DFT results

RuOF2 [Pca2_1]
functional: HSE
theoretical layer band gap: 2.22 eV

V2PdS6 [C2/m]
functional: r2SCAN+rVV10
theoretical layer band gap: 0.00 eV

Ag2TeBr6 [R-3]
functional: HSE
theoretical layer band gap: 3.10 eV

Bi2AsS2 [C2/m]
functional: HSE
theoretical layer band gap: 1.17 eV